First-principles data

HSE06 ΔSCF on r2SCAN+rVV10 geometries predicts that a surface Ge atom (bonded to O and 2 Ge, and to C of the adsorbate; 1.5 Å below the adsorbate-free surface's top heavy atom) beside reacted C2H4 (inserted into a surface Ge-Ge bond) on (OH + H)/Ge(100)-(2×1) (one pair per dimer, all OH on one side of the row) (adsorbed at a surface density of 0.78 × 10¹⁴ per cm²) (remark: a 3p hole stands in for the 3d one; other products may be lower) has a Ge 3d5/2 core-level binding energy (CLBE, from the surface's pre-adsorption vacuum level, aligned to one measured peak) of 34.60 eV and a Ge 3d5/2 BE shift from the substrate signal of 0.65 eV.